Calculated properties

When Pd6CuBi [P4/mmm] is calculated with r²SCAN+SOC, the average DOS within approximately ±0.4 eV of the Fermi level is 0.846 states/eV per atom. When the (1 0 0) facet of TiMoN [P4/nmm] (6.1 Å thick) is calculated with PET-MAD-S 1.6 (machine-learned potential), the surface energy γ is 3.18 J/m2. When the (1 0 1) facet of WNi3Zn2 [P4/mmm] (12.9 Å thick) is calculated with r2SCAN, the vacuum work function is 4.48 eV. When a neutral Zn-site vacancy (V_Zn) (site 2 of 4) in CdZnSSe [R3m] (48-atom cell, chemical potentials of the pure elements) is calculated with r²SCAN+D3(BJ), the ΔEf is 4.18 eV. We ran optB86b-vdW on Cu3Au-type TiPt3 and found that its average DOS within approximately ±0.4 eV of the Fermi level is 0.821 states/eV per atom. When a (001) film of La2Au4Ag3 (about 7 Å thick (on the ordered crystal's own axes), with Cu for the outermost Au) is calculated with vdW-DF3-opt1, the vacuum work function is 3.66 eV. We ran LDA on the (100) surface of La5SnTe4 [I4/m] (10.2 Å film) (remark: doubtful) and found that its average DOS within approximately ±0.2 eV of the Fermi level is 0.499 states/eV per atom. When PtRh5Al6 [Cmmm] is calculated with PBEsol, the atomic volume is 13.3 A^3/atom. When a Lu atom occupying a Sn lattice site (Lu_Sn) in columbite-type SnO2 (doped with 12.5% lutetium) is calculated with PBEsol, the total magnetic moment per cell is 1 μB and the maximum site-projected spin moment is 0.138 μB. When a neutral Ir-site vacancy (V_Ir) in K2IrBr6 [Fm-3m] (periodic cell with 36 atoms) is calculated with MS-B86bl, the average DOS within approximately ±0.4 eV of the Fermi level is 1.067 states/eV per atom. We ran r2SCAN on a Li atom occupying a Zn lattice site (Li_Zn) in PbZn3S4 [P-43m] (1/12 substitution) and found that its substitutional energy is -0.98 eV. When an As atom occupying a Ge lattice site (As_Ge) (site 3 of 10) in Sn2Ge5 [Cm] (1/30 substitution) is calculated with PET-OMAD-S (machine-learned potential), the substitutional energy is 0.05 eV.